{"formula": "Ba₄O₃", "sg": "R-3m, no. 166", "case": "(01-18) face", "xc": "r2SCAN meta-GGA", "vacuum work function [eV]": 2.48}
{"formula": "BaK₄I₆", "sg": "R-3c, no. 167", "case": "(21-31) face", "xc": "r2SCAN+rVV10", "remark": "perhaps lowered by a distortion", "surface formation energy [J/m2]": 0.20}
{"formula": "sillenite-type Bi₁₂GeO₂₀", "case": "neutral vacancy on the Bi sublattice (V_Bi)", "xc": "r2SCAN meta-GGA", "ΔM_tot per vacancy [Bohr magnetons]": 1}
{"formula": "MoTa₄C₄", "sg": "I4/m, no. 87", "xc": "r2SCAN, for its lowest face", "surface energy [J/m2]": 2.05, "work function Φ [eV]": 3.72}
{"formula": "pyrite-type palladium diarsenide", "case": "(100) face", "xc": "RPBE", "energy of hydrogen adsorption with the revised Perdew–Burke–Ernzerhof (RPBE) functional [eV]": 0.13, "energy of oxygen adsorption with the revised Perdew–Burke–Ernzerhof (RPBE) functional [eV]": 1.35, "RPBE adsorption energy difference E_ads(H) − E_ads(O) [eV]": -1.22}
{"formula": "Pt4Te3I4", "sg": "P-1", "xc": "r2SCAN+rVV10", "G [GPa]": 11, "elastic modulus (E) [GPa]": 28}
{"formula": "tetragonal silicon(IV) sulfide", "case": "vanadium incorporated on the Si sublattice", "xc": "the study of a defect (r2SCAN, against HSE06's band edges)", "defect formation energy at mid-gap under the most favorable growth conditions [eV]": 0.93}
{"formula": "Nb₂As₄O₁₅", "sg": "P2₁, no. 4", "case": "(100) face", "xc": "r2SCAN meta-GGA", "surface formation energy [J/m2]": 0.66}
{"formula": "Bi₃RbO₄I₂", "sg": "Amm2, no. 38", "xc": "HSE06 hybrid DFT", "theoretical min. direct gap [eV]": 3.03, "bandgap calculated with spin–orbit coupling (SOC) [eV]": 2.01}
{"formula": "elpasolite Rb2NaYF6", "sg": "Fm-3m", "xc": "r2SCAN meta-GGA", "theoretical VBM–CBM gap [eV]": 7.60}
{"formula": "Sc₄P₃Te", "sg": "R-3m, no. 166", "xc": "r2SCAN meta-GGA", "magnetization M [Bohr magnetons per atom]": 0.00}
{"formula": "Rb₂In₂B₂P₄O₁₈H₂", "sg": "P-1, no. 2", "xc": "r2SCAN meta-GGA", "magnetization M [Bohr magnetons per atom]": 0.00}